Calculations on m-WO₃(001), initially bare, θ(HF) = 3.7 nm⁻² (periodic surface cell, 1.08 nm² in area) with r²SCAN+rVV10 (remark: from a provisional projection) yield a bond-averaged H-O ICOHP for added H atoms with O coordination number 1 of -9.16 eV and an ICOBI bond index of the H–O bonds, averaged over added H with O coordination number 1 of 0.74.
Calculations on HCl-covered tetragonal SrTiO₃(001), SrO-terminated, at 7.4 HCl per nm², starting from the bare surface (periodic surface cell, 1.21 nm² in area) with r²SCAN+rVV10 (remark: a rebuilt layer, which a real surface needn't reach; from a provisional projection) yield a bond-averaged H-O ICOHP for added H atoms with O coordination number 1 of -9.39 eV and an ICOBI bond index of the H–O bonds, averaged over added H with O coordination number 1 of 0.77.